Calculated properties

formula, space group, method, LiTaO3–NaTaO3 mixing energy (R-3c endmembers as reference) [meV per atom]
LiNaO6Ta2, "R32, no. 155", r2SCAN, 19.68